First-principles data

formula; symmetry; functional; mean electron mass [m_e]
GaCrIrO6; P42nm; r2SCAN+U; 4.50
MnCs4F6; R-3c; r2SCAN+U; 0.51
GaCa3As3; Pnma; r2SCAN; 0.32
AuAgBaSe2; Cmme; r2SCAN+rVV10; 0.36
TiCs2O3; Cmcm; r2SCAN; 1.50
AgK2Cs3Cl6; C2/m; r2SCAN+rVV10; 0.45
HgNpO2(TeO3)2; C2/m; r2SCAN+rVV10; 4.70
AuLiI2; R-3m; r2SCAN+rVV10; 0.35
NiKRbH6; P3m1; r2SCAN+rVV10; 1.10
BiCe2Tl3Se6; C2/m; r2SCAN+rVV10; 0.29
apatite-type NaSr3YP3O12F; P-3; r2SCAN; 0.52
ZrRb4S4; P42/nmc; r2SCAN+rVV10; 0.84
AcRhAs2O8; C2/m; r2SCAN; 2.00
half-Heusler BiNiDy; -; r2SCAN; 0.60
Fe5O2F8; P21/c; r2SCAN+U; 42.00
CdIn4P4Se; R3m; r2SCAN+rVV10; 0.09
SnMnK2Br6; R-3; r2SCAN+U+rVV10; 0.86
BeCs2O2; C2/m; r2SCAN; 0.44
C5H7AgO2; P21/c; r2SCAN+rVV10; 3.80
Y3AsO7; Cmcm; r2SCAN; 0.76
RhAgF6; P-1; r2SCAN; 2.60
Ga2SiSe; I-42d; r2SCAN; 0.24
CuKP2O6; C2/c; r2SCAN; 0.67
In5La3O12; Ia-3d; r2SCAN; 0.34